Simulation summary

hybrid DFT (HSE06) gives PtAu3 in Pmm2, no. 25 a density of states within about 0.4 eV of the Fermi energy of 0.310 states/eV per atom.

DFT (LDA) gives the ZrMnPt2 (100) surface in I4/mmm, no. 139 (10.0 Å thick) a work function of 4.1 eV.

HSE06+D3(BJ) gives a neutral S-site vacancy (site 1 of 3) in TiPtS3Se in Cm, no. 8 (36-atom simulation cell, with respect to the elemental phases) (remark: doubtful: it includes the strain energy of another functional's geometry) a formation energy E_f of 1.8 eV.

DFT (r2SCAN) gives CdO in Fm-3m a median photon energy of the optical transitions of 5.712 eV.

HSEsol gives Co8Mn3AlGa4 in Pm-3m, no. 221 a magnetization M of 1.3 μ_B/atom.

DFT (r2SCAN) gives Fe11Co in P-6m2 a lattice constant a of 2.433 Å and a unit-cell parameter c of 23.10 Å.

DFT (PBEsol) predicts that Pd5Pt3Te12 in Pm, no. 6 has a theoretical energy gap of 0.0 eV.

hybrid DFT (HSE06) predicts that the CsInBr3 (110) surface in Fm-3m, no. 225 (12.1 Å thick) has a surface formation energy of 0.1 J/m².

hybrid DFT (HSE06) gives AgAlSiTe4 in I-4, no. 82 a lattice constant a of 6.162 Å, a unit-cell parameter c of 11.43 Å, a calculated density of 5.156 g cm⁻³, an average nearest-neighbour interatomic distance of 2.584 Å and an average distance between Te and its 3 nearest neighbours of 2.659 Å.

DFT (PBEsol) gives MgIrP in P21/c (remark: without LO-TO splitting) a highest Γ-point phonon frequency of 478 cm^-1.

r2SCAN+D3(BJ)-ATM+SOC gives Ge substituting for Ga in ZnGaAsS in R3m (1 in 13) (remark: doubtful: it includes the strain energy of another functional's geometry) a ΔE_sub of 2.0 eV.

DFT (PBEsol) predicts that IrNi5Zn6 in Cmmm, no. 65 has a formation energy per atom of -0.2 eV/atom.